Simulation summary

formula & functional & remark & adatom energy at the step bottom relative to the terrace [eV] \\
\hline
single Cu adatom at a close-packed step of Rh(100) & r2SCAN+rVV10 & the program warned about an electronic state; the slab's magnetism may be an artefact & -0.351 \\
single Al atom adsorbed at an A-type, square-microfaceted step of Ru(0001) & DFT-PBEsol & - & -1.212 \\
single Mo atom adsorbed at an A-type, square-microfaceted step of Cu(111) & r2SCAN+rVV10 & the adatom is metastable, as it's lower once it enters or rearranges the surface & -0.782 \\
one adsorbed Ir atom at a B-type step (triangular microfacet) of Ir(111) with an alternating Ir–Si step edge & DFT-PBEsol & the adatom is metastable, as it's lower once it enters or rearranges the surface; the added element's arrangement is assumed & -1.394 \\
isolated Mo adatom at an Cu-alloyed close-packed step edge on Mo(110) (Cu in alternate edge sites) & r2SCAN+rVV10 & the adatom is metastable, as it's lower once it enters or rearranges the surface; the slab's magnetism may be an artefact; the added element's arrangement is assumed & -0.687 \\